| crystal | theory | remark | defect segregation energy with respect to bulk CuAl$_2$ (negative = bound) [eV] |
|---|---|---|---|
| diffusion of the pair of substitutional P and a vacancy on Al sites along the Σ5 (310)[001] symmetric tilt grain boundary in θ-CuAl2 | r²SCAN | not checked against measurements | -1.39 |